{"formula": "a-InGaO (In:Ga = 2:1)", "case": "In atom (bonded to 6 O; 3.30 Å from the defect) at interstitial H (charge +1; as a hydroxyl; nearest metals In at 2.5 Å, In at 2.6 Å, In at 2.7 Å, In at 2.7 Å and Ga at 3.2 Å)", "xc": "HSE06 on r2SCAN geometries", "remark": "such values missed their lab check, which had only other elements; a learned potential made the glass; the sign means little, as η is near 1", "¹¹⁵In quadrupole coupling C_Q (eQV_zz/h) [MHz]": 225}
{"formula": "a-InZnO (In:Zn = 5:1)", "case": "In atom (with a share of the trapped electrons; neighbours O at 2.16, 2.16, 2.19 and 2.33 Å; nearest metal In at 2.93 Å; 1.87 Å from the defect) at an O vacancy (charge 0; the missing O was bonded to 3 In; nearest metals In at 1.5 Å, In at 1.9 Å, In at 2.7 Å, In at 2.8 Å and Zn at 2.9 Å)", "xc": "LAK on r2SCAN geometries", "remark": "such values missed their lab check, which had only other elements; a learned potential made the glass", "¹¹⁵In quadrupole coupling C_Q (eQV_zz/h) [MHz]": -195, "asymmetry parameter of the nuclear quadrupole interaction": 0.58}
{"formula": "a-InZnO (In:Zn = 2:1)", "case": "In atom (bonded to 5 O at 2.06 to 2.34 Å), undefected host, quenched structure no. 3", "xc": "DFT (r2SCAN)", "remark": "such values missed their lab check, which had only other elements; a learned potential made the glass", "¹¹⁵In quadrupole coupling C_Q (eQV_zz/h) [MHz]": -240, "asymmetry parameter of the nuclear quadrupole interaction": 0.33}
{"formula": "amorphous In2O3", "case": "In atom (bonded to 5 O at 2.08 to 2.23 Å), undefected host, quenched structure no. 7", "xc": "HSE06 on r2SCAN geometries", "remark": "such values missed their lab check, which had only other elements; a learned potential made the glass", "¹¹⁵In quadrupole coupling C_Q (eQV_zz/h) [MHz]": 293}